DFT results

## Al5As4Sb (#160), (11-20) slab, t_film = 8.2 Å
LDA results
CBM depth below vacuum: 4.5 eV

## Sb2Se2Te (#160), two-dimensional structure, 3-layer
HSE06@PBE results
remark: doubtful
CBM depth below vacuum: 4.1 eV

## Nb2AsP (#44), (010) slab, t_film = 3.4 Å
PBE results
CBM depth below vacuum: 4.8 eV

## HfO2 (#18), (010) slab, t_film = 5.1 Å
PBEsol results
CBM depth below vacuum: 1.8 eV
experimental value: HfO2 (phase not stated): electron affinity 2.7 eV

## α-CaH2, (010) slab, t_film = 7.1 Å
PBE results
CBM depth below vacuum: 1.4 eV

## BePdF6 (#148), (11-20) slab, t_film = 4.8 Å
LDA results
CBM depth below vacuum: 9.0 eV

## Cs2O (#58), (001) slab, t_film = 10.5 Å
PBEsol+D3(BJ) results
CBM depth below vacuum: 1.3 eV
experimental value: Cs2O (phase not stated): electron affinity 0.6 eV (layer in Ag-O-Cs photocathode)

## Ga2PAs (#31), (100) slab, t_film = 5.9 Å
PBE+D3(BJ) results
CBM depth below vacuum: 4.4 eV

## RbNaHI (#99), (110) slab, t_film = 9.2 Å
AM05 results
CBM depth below vacuum: 0.8 eV

## Cd5S3Te2 (I-4m2), (100) surface, 4.4 Å film
PBE results
CBM depth below vacuum: 3.9 eV

## SnGeSeTe (R3m), (11-20) surface, 6.3 Å film
HSE06@PBE results
CBM depth below vacuum: 4.0 eV

## α-cristobalite SiO2 (P43212), (100) surface, 7.6 Å film
LDA results
CBM depth below vacuum: 3.0 eV
experimental value: SiO2 (amorphous): electron affinity 0.9 eV (298 K)

## Sb4S3Te3 (#8), two-dimensional structure, 2-layer
r²SCAN+D4 results
remark: doubtful
CBM depth below vacuum: 5.3 eV

## 3R-MoS2, two-dimensional structure, 1L nanosheet
PBE+D3(BJ) results
CBM depth below vacuum: 4.2 eV
experimental value: MoS2 (P63/mmc): electron affinity 4 eV

## BiPO4 (#63), (001) slab, t_film = 7.2 Å
HSE06@PBE results
CBM depth below vacuum: 2.7 eV

## ZnS (#136), (001) slab, t_film = 3.8 Å
PBE+D3(BJ) results
CBM depth below vacuum: 3.2 eV
experimental value: ZnS (phase not stated): electron affinity 3.9 eV (300 K)